Calculations on the band of the bend of CH bonded to two C and Ru (mixed with the Si-O stretch of OH bonded to Ru and Si; the 5th highest in wavenumber of 5 such; 7 modes per cell) at the reacting site after the step O-H* + RuCp2 → O-Ru(C5H5)* + CpH on α-cristobalite SiO2(101) with 4.9 single silanols per nm² (1.6 nm² cell) with DFT-PBEsol (remark: not checked against measurements; the product may have lower forms) yield an infrared intensity (per cell, field normal to the surface) of 94 km/mol.
Calculations on the band of the Si-H stretch of SiH bonded to Si (one mode per cell) at the reacting site after the step SiH2CH3* → SiH* + CH4(g) (at two bonded surface atoms (Si-SiH2CH3 and Si-H)) on Si(110) surface with all other sites capped by H (1.3 nm² cell) with DFT-PBEsol (remark: not checked against measurements; the product may have lower forms) yield an infrared intensity (per cell, field normal to the surface) of 5.8 km/mol.